Formula & Symmetry & System & Method & Remark & Result \\
\hline
Bi3Sb & Cm & - & PET-OMAD-S (machine-learned potential) & without LO-TO splitting & maximum zone-center phonon frequency (no LO-TO splitting) 121 1/cm \\
ordered WS0.5Se1.5 & P3m1 & Bi atom occupying a W lattice site (Bi_W) (next to 3 S and 3 Se), 1/8 substitution & PET-OMat-S (machine-learned potential) & doubtful: it includes the strain energy of another functional's geometry & energy of substitution 4.91 eV \\
Be2Cd2HgTe5 & R3m & - & DFT (r2SCAN) & doubtful: it includes the strain energy of another functional's geometry & E_form -0.34 eV/atom \\
AuAg3(11-20) slab & R-3m & slab thickness = 4.3 Å & DFT-PBEsol & doubtful & density of states within about 0.2 eV of the Fermi energy 0.428 states/eV per atom \\
monoclinic zinc tungstate(001) slab & - & slab thickness = 4.9 Å & PET-MAD-S 1.6 (machine-learned potential) & - & specific surface energy 0.71 J/m^2 \\
ordered Sn0.5Ge0.25Si0.25(11-20) slab & R3m & H-capped slab of thickness 6.4 Å & RPBE & - & E_vac − E_VBM 4.60 eV \\
Fe2B (diiron boride) & I4/mcm & (101)-oriented surface, slab thickness = 7.9 Å & DFT (LDA) & - & magnetization M 1.05 μB per atom \\
orthorhombic nickel monosilicide(100) slab & Pnma & slab thickness = 7.6 Å & DFT-PBE & doubtful: it includes the strain energy of another functional's geometry & specific surface energy 2.20 J/m^2 \\
HfTa2Ge4Si2 & P2 & - & DFT-PBE & doubtful: it includes the strain energy of another functional's geometry & E_form -0.34 eV/atom \\
B2AsSb & R3m & (11-20) surface, 8.9 Å film & DFT-PBEsol & - & ⟨dNN⟩ 2.092 angstrom; distance between the top and bottom atomic planes of the slab 7.796 angstrom; separation of the closest pair of atoms 2.024 angstrom \\
CdMnCl4 & - & isolated sheet & hybrid DFT (HSE06) & - & maximum local spin moment 4.480 μ_B \\
Ti3NbC2 & Imm2 & - & DFT-PBEsol & - & density of states within about 0.4 eV of the Fermi energy 0.606 states/eV per atom \\